First-principles data

| formula | space group | theory | calculated energy gap [eV] |
|---|---|---|---|
| La2Ni2Sn | P4/mbm, No. 127 | r2SCAN+rVV10 | 0.0 |